Compound & Symmetry & System & Functional & Remark & Result \\
\hline
Cu$_2$ZnSnS$_3$Se & P1 & - & PET-OMAD-S+D3(BJ) (machine-learned potential) & without LO-TO splitting & highest optical phonon frequency at Γ 342 cm-1 \\
Hf$_3$TaRh$_4$ & Cm & - & PBEsol & - & V/N 17 Å3/atom \\
Cu2MgSnSe4 & I-42m & - & PET-OMAD-S+D3(BJ) (machine-learned potential) & - & mean phonon thermal conductivity κ$_{ph}$ at a temperature of 300 K 2.993 W/m-K; lattice thermal conductivity perpendicular to the c axis at room temperature 3.271 W/m-K; phonon thermal conductivity along the c-axis at room temperature 2.438 W/m-K; isotopically pure lattice thermal conductivity κ$_{pure}$ at room temperature, averaged over x, y and z 3.025 W/m-K \\
BaAu$_2$Sn$_2$ & P2$_1$/m & - & r2SCAN & - & softest optical mode frequency at q = 0 (negative if unstable) 25.11 cm-1 \\
CdSiF6 & R-3 & +2% biaxial strain in the (10-10) plane & LDA & - & strain energy E$_s$ 2.242 meV atom⁻¹; average in-plane stress (tensile positive) 1.504 GPa \\
CoCuSn$_2$ & P$\bar{3}$m1 & - & PET-OMat-S (machine-learned potential) & without LO-TO splitting & highest optical phonon frequency at Γ 229 cm-1 \\
Hf$_2$CuPd & Fm$\bar{3}$m & - & vdW-DF-cx & - & V/N 17 Å3/atom \\
CuGeTe & Pmn2$_1$ & constrained to the PdGeTe lattice & r2SCAN & - & ⟨d$_{NN}$⟩ 2.573 Å; mean distance d$_{avg}$ of the 6 nearest atoms from the Cu site 2.612 Å \\
Sn2GeSi5 & P3m1 & +0.8% biaxial strain in the (0001) plane & GFN1-xTB (tight binding) & - & strain energy E$_s$ 1.114 meV atom⁻¹; average in-plane stress (tensile positive) 0.961 GPa \\
Ga$_2$AsSb & Cm & uniaxial strain ε = +1.5% along [100] & r2SCAN & - & lattice parameter a 14.02 Å; b lattice parameter 4.170 Å; c 7.209 Å; theoretical density 5.385 g/cm^3; ⟨d$_{NN}$⟩ 2.514 Å; shortest bond length from Sb to its first coordination sphere 2.620 Å \\
Mg2Sc2Ni & I4/mmm & -2% biaxial strain in the (001) plane & r2SCAN & without LO-TO splitting & highest optical phonon frequency at Γ 273 cm-1 \\
TiAs (titanium arsenide) & P6$_3$/mmc & ε = +4.5% along [11$\bar{2}$0], all other strain components zero & PBEsol & - & resistivity ρ at 300 K 41 micro-ohm cm \\
LiHfPdAl & F$\bar{4}$3m & - & sX-LDA & - & computed E$_{gap}$ 0.5 eV \\
Li$_2$MgH$_4$ & I4/mmm & - & WC & - & V/N 10 Å3/atom \\
Ta2CO & P3m1 & - & r²SCAN+D3(BJ) & - & V/N 13 Å3/atom \\
CsHBrI & Pm & - & PET-MAD-S 1.6 (machine-learned potential) & - & V/N 43 Å3/atom \\